Simulation summary

Sr2Nb2O7 (C2/m, monoclinic) | DFT (r2SCAN) | static dielectric constant: 13.0 [observed: Sr2Nb2O7 (Cmc21): static permittivity = 42 (at 100 kHz)]
LiLa(CN2)2 (P2_1/m, monoclinic) | DFT (r2SCAN) | static dielectric constant: 11.1
BaZnOTe (P63mc) | r2SCAN and r2SCAN+rVV10 | static dielectric constant: 11.1
La3YSc4O12 (Pm, monoclinic) | DFT (r2SCAN) | static dielectric constant: 28.6
KBaMnO4 (Pnma, orthorhombic) | r2SCAN+U and HSE06 | static dielectric constant: 12.6
Gd2Ge2O7 (Fd-3m) | r2SCAN and HSE06 | static dielectric constant: 17.5
Zn2P2Se6 (C2/m, monoclinic) | r2SCAN and r2SCAN+rVV10 | static dielectric constant: 15.2
Sr2V2O7 (P-1, triclinic) | DFT (r2SCAN) | static dielectric constant: 13.5
BiMg2ZrO6 (R3, rhombohedral) | r2SCAN and HSE06 | static dielectric constant: 20.5
beta-CdP2 (P4_32_12, tetragonal) | DFT (r2SCAN) | static dielectric constant: 10.7
BiP3O9 (C222_1, orthorhombic) | DFT (r2SCAN) | static dielectric constant: 13.2
K2FeCl5·H2O (Pnma, orthorhombic) | r2SCAN+U and HSE06 | static dielectric constant: 7.1
Sr6HoSc(BO3)6 (R-3, rhombohedral) | DFT (r2SCAN) | static dielectric constant: 11.1
Tl2TiF6 (P-3m1, trigonal) | DFT (r2SCAN) | static dielectric constant: 24.0
Ag2Ga2SeS3 (C2, monoclinic) | DFT (r2SCAN) | static dielectric constant: 9.5
In3(PO4)2 (I-43d, cubic) | DFT (r2SCAN) | static dielectric constant: 23.6